cubic AuZn(110) grown on cubic YNiBi(110) by r²SCAN+rVV10 (remark: this method failed a lab check: work of separation) → work of separation 2.12 J/m²